Simulation summary

r²SCAN predicts that AgAlSTe (space group I2$_{1}$2$_{1}$2$_{1}$, #24) has a mean atomic volume of 26 Å³ per atom.
PBEsol predicts that AgPd (space group P4/nmm, #129) (4:4 superlattice) has a mean atomic volume of 16 Å³ per atom.
BEEF-vdW gives Hf$_{6}$NiGe$_{2}$ (space group P$\bar{6}$2m, #189) a mean atomic volume of 19 Å³ per atom.
PET-OMat-S (machine-learned potential) gives Ta$_{2}$IrCo$_{5}$ (space group Amm2, #38) a mean atomic volume of 13 Å³ per atom.